First-principles data

Crystal & Symmetry & Theory & Remark & Hole eff. mass (directional harmonic avg.) [m_0] \\
\hline
GaAsO4 & C2/m & r2SCAN meta-GGA & doubtful & 5.900 \\